First-principles data

TiAsH in P-6m2, hexagonal; r2SCAN+rVV10; magnetization M 0.00 μB per atom
lead selenide PbSe2 in I4/mcm, tetragonal; r2SCAN; magnetization M 0.00 μB per atom
intermetallic RhIr7 in Fm-3m, cubic; r2SCAN; magnetization M 0.00 μB per atom
intermetallic CoZn3 in P63/mmc, hexagonal; r2SCAN; magnetization M 0.00 μB per atom
lithium yttrium silicide LiY16Si31 in Fmm2, orthorhombic; r2SCAN; magnetization M 0.00 μB per atom
sodium niobium oxide NaNbO3 in Pna21, orthorhombic; r2SCANh; magnetization M 0.00 μB per atom
Mg2Pd5Cu in P4/mmm; r2SCAN; magnetization M 0.00 μB per atom
lanthanum chromium oxide LaCrO4 in P21/c, monoclinic; r2SCAN+rVV10; magnetization M 0.17 μB per atom
intermetallic La2Fe2Co15 in R-3m, rhombohedral; r2SCAN; magnetization M 1.61 μB per atom
intermetallic Pd2Au in I4/mmm, tetragonal; r2SCAN; magnetization M 0.00 μB per atom
hafnium vanadium oxide HfV2O7 in Pa-3, cubic; r2SCAN+U; magnetization M 0.00 μB per atom
Li2V12O29 in C2/m; r2SCAN+U (remark: the magnetic order is undecided); magnetization M 0.09 μB per atom
scandium arsenide ScAs5 in P21/m, monoclinic; r2SCAN; magnetization M 0.00 μB per atom
Sb2O2Se in Pnnm, orthorhombic; HSE06; magnetization M 0.00 μB per atom
Cu2ZnSiTe3S in Cm; r2SCAN+rVV10; magnetization M 0.00 μB per atom
V16Se15Br in Cm; r2SCAN; magnetization M 0.00 μB per atom
BaPt in P63/mmc; r2SCAN; magnetization M 0.00 μB per atom
yttrium indium gallium oxide YIn7Ga24O48 in Cm, monoclinic; B3LYP; magnetization M 0.00 μB per atom
intermetallic MoPd7 in I4/mmm, tetragonal; r2SCAN (remark: the magnetic order is undecided); magnetization M 0.00 μB per atom
ordered ZnSe0.25S0.75 in P-43m, cubic; r2SCAN+rVV10; magnetization M 0.00 μB per atom
Th5Co2 in C2/c; r2SCAN; magnetization M 0.00 μB per atom
melilite-type Ba2ZnGe2OS6; r2SCAN; magnetization M 0.00 μB per atom
Sc6PdTe2 in P-62m; r2SCAN; magnetization M 0.04 μB per atom
SrCu16Hg7Ge8S32 in Cm, monoclinic; r2SCANh; magnetization M 0.00 μB per atom
cerium nickel platinum germanide CeNiPtGe2 in P21/m, monoclinic; r2SCAN; magnetization M 0.00 μB per atom
BaMg2Sb2 in P-3m1; r2SCAN; magnetization M 0.00 μB per atom
magnesium nickel iridium boride Mg2NiIr5B2 in P4/mbm, tetragonal; r2SCAN (remark: the magnetic order is undecided); magnetization M 0.00 μB per atom
niobium aluminum tin carbide Nb4AlSnC2 in P-6m2, hexagonal; r2SCAN; magnetization M 0.00 μB per atom
palladium arsenide Pd2As in Cmc21, orthorhombic; r2SCAN; magnetization M 0.00 μB per atom
K2TeO3 in P-3, trigonal; HSE06; magnetization M 0.00 μB per atom
LiAgV2O4F4 in P2/c; HSE06+D3; magnetization M 0.00 μB per atom
Rb3(SeH)Se in P21/c, monoclinic; r2SCAN+rVV10; magnetization M 0.00 μB per atom